Calculated properties

Calculations on Hg₂ZnS₂Se (space group P3m1) (under uniaxial strain of -1% in the [11̄00] direction) with DFT-PBE yield an elastic strain energy of 0.327 meV atom⁻¹ and an axial stress under uniaxial loading (tensile positive) of -0.423 GPa.
Calculations on ordered InP₀.₅Sb₀.₅ (space group R3m) with LAK (remark: doubtful) yield a density of electronic states g(E) within roughly 0.2 eV on either side of the Fermi level of 0.020 states/eV per atom.
Calculations on lutetium sesquioxide (space group P4̄m2) with SevenNet-l3i5 (machine-learned potential) yield an elastic constant C44 of 18.18 GPa, a ν_VRH of 0.347, a longitudinal sound velocity vl (polycrystalline) of 4.541 km/s, a transverse sound velocity vt of the polycrystalline aggregate of 2.200 km/s and a Debye temperature (elastic) of 300.3 K. Experimentally, Lu2O3 (Mn2O3 type, Ia-3) has a Poisson's ratio of 0.287 (polycrystal, 293 K, 96% dense, resonance), a longitudinal speed of sound of 5.073 km/s (polycrystal, 293 K, 96% dense, resonance), a transverse speed of sound of 2.772 km/s (polycrystal, 293 K, 96% dense, resonance) and a Debye temperature of 376.1 K (polycrystal, 293 K, from elastic constants, 96% dense).
With MACE-MPA-0 (machine-learned potential), we obtain for BaCaLuAsO₆ (space group F4̄3m) (remark: without LO-TO splitting) a highest-frequency Γ mode without LO–TO splitting of 748 cm-1.